First-principles data

At the transition-state theory on RPBE with r2SCAN+rVV10's prefactor level, the Mo monomer on Cu(111) with a quarter of the first-layer atoms replaced by Mg (remark: not checked against measurements; the added element's arrangement is assumed; the prefactor is assumed, and may be tenfold off) shows an adatom-surface atom exchange rate per path at 25 °C of 3.3 s⁻¹, an adatom-surface atom exchange rate per path at 100 °C of 820 s⁻¹, an adatom-surface atom exchange rate per path at 250 °C of 450000 s⁻¹ and an adatom-surface atom exchange rate per path at 400 °C of 1.5e+07 s⁻¹.

According to transition-state theory on r2SCAN+rVV10, a Mo monomer on Pt(100) (remark: this method missed its lab check on barriers; the adatom is metastable, as it's lower once it enters or rearranges the surface; the prefactor is assumed, and may be tenfold off) has an adatom-surface atom exchange rate per path at 25 °C of 1.5e+09 s⁻¹, an adatom-surface atom exchange rate per path at 100 °C of 7.8e+09 s⁻¹, an adatom-surface atom exchange rate per path at 250 °C of 5e+10 s⁻¹ and an adatom-surface atom exchange rate per path at 400 °C of 1.4e+11 s⁻¹.

According to transition-state theory on RPBE with PBEsol's prefactor, the Mo monomer on Ru(0001) with a quarter of the first-layer atoms replaced by In (remark: not checked against measurements; the added element's arrangement is assumed; the prefactor is assumed, and may be tenfold off) has an adatom-surface atom exchange rate per path at 25 °C of 5.6e-23 s⁻¹, an adatom-surface atom exchange rate per path at 100 °C of 5.5e-16 s⁻¹, an adatom-surface atom exchange rate per path at 250 °C of 5.2e-08 s⁻¹ and an adatom-surface atom exchange rate per path at 400 °C of 0.0014 s⁻¹.

At the transition-state theory on r2SCAN+rVV10 with RPBE's prefactor level, a lone Co adatom on an Bi-doped Co(0001) surface (1/4 of top-layer sites substituted) (remark: not checked against measurements; the adatom is metastable, as it's lower once it enters or rearranges the surface; the added element's arrangement is assumed; the prefactor is assumed, and may be tenfold off) shows an adatom-surface atom exchange rate per path at 25 °C of 280 s⁻¹, an adatom-surface atom exchange rate per path at 100 °C of 28000 s⁻¹, an adatom-surface atom exchange rate per path at 250 °C of 5.3e+06 s⁻¹ and an adatom-surface atom exchange rate per path at 400 °C of 9.7e+07 s⁻¹.

At the transition-state theory on RPBE with r2SCAN+rVV10's prefactor level, a single Cu adatom on a 1-ML pseudomorphic Cu film on W(110) (remark: not checked against measurements; the added element's arrangement is assumed; the prefactor is assumed, and may be tenfold off) shows an adatom-surface atom exchange rate per path at 25 °C of 2.3e+07 s⁻¹, an adatom-surface atom exchange rate per path at 100 °C of 2.3e+08 s⁻¹, an adatom-surface atom exchange rate per path at 250 °C of 3.1e+09 s⁻¹ and an adatom-surface atom exchange rate per path at 400 °C of 1.3e+10 s⁻¹.

According to transition-state theory on PBEsol, a single Cu adatom on Mo(110) with Co in a quarter of its top layer (remark: not checked against measurements; the added element's arrangement is assumed; the prefactor is assumed, and may be tenfold off) has an adatom-surface atom exchange rate per path at 25 °C of 4.2e-08 s⁻¹, an adatom-surface atom exchange rate per path at 100 °C of 0.00041 s⁻¹, an adatom-surface atom exchange rate per path at 250 °C of 14 s⁻¹ and an adatom-surface atom exchange rate per path at 400 °C of 4600 s⁻¹.

According to transition-state theory on r2SCAN+rVV10 with PBEsol's prefactor, a single Mo adatom on Ta(110) with Cr in a quarter of its top layer (remark: not checked against measurements; the added element's arrangement is assumed; the prefactor is assumed, and may be tenfold off) has an adatom-surface atom exchange rate per path at 25 °C of 7.7e-08 s⁻¹, an adatom-surface atom exchange rate per path at 100 °C of 0.00064 s⁻¹, an adatom-surface atom exchange rate per path at 250 °C of 19 s⁻¹ and an adatom-surface atom exchange rate per path at 400 °C of 5500 s⁻¹.

At the transition-state theory on r2SCAN+rVV10 with PBEsol's prefactor level, a single Rh adatom on Rh(111) with Pb in a quarter of its top layer (remark: not checked against measurements; the slab's magnetism may be an artefact; the added element's arrangement is assumed; the prefactor is assumed, and may be tenfold off) shows an adatom-surface atom exchange rate per path at 25 °C of 8.6e-06 s⁻¹, an adatom-surface atom exchange rate per path at 100 °C of 0.023 s⁻¹, an adatom-surface atom exchange rate per path at 250 °C of 180 s⁻¹ and an adatom-surface atom exchange rate per path at 400 °C of 26000 s⁻¹.

At the transition-state theory on PBEsol with r2SCAN+rVV10's prefactor level, a Cu monomer on Al(110) (remark: the same calculation in r2SCAN+rVV10 missed its lab check on barriers; the adatom is metastable, as it's lower once it enters or rearranges the surface; the prefactor is assumed, and may be tenfold off) shows an adatom-surface atom exchange rate per path at 25 °C of 110000 s⁻¹, an adatom-surface atom exchange rate per path at 100 °C of 3.5e+06 s⁻¹, an adatom-surface atom exchange rate per path at 250 °C of 1.9e+08 s⁻¹ and an adatom-surface atom exchange rate per path at 400 °C of 1.7e+09 s⁻¹.